First-principles data

[r2SCAN on HSE06 geometries] wurtzite AlN in P63mc, Si on Al's site next to Zr on Al's site, charge +1, spin 1/2, about C1 symmetry, nucleus: Al with 4 N at 1.87 to 1.92 Å, 2.99 Å from the atom with the most spin: ²⁷Al quadrupolar coupling constant = -3.76 MHz, net spin within the atom's Voronoi cell = 0.013 electrons
[DD-PBE0 on HSE06 geometries] α-Al2O3 in R-3c, Os on Al's site, charge +3, spin 1, about C1 symmetry, nucleus: Al with 6 O at 1.78 to 2.17 Å, 2.92 Å from the atom with the most spin: ²⁷Al quadrupolar coupling constant = -4.88 MHz, net spin within the atom's Voronoi cell = 0.004 electrons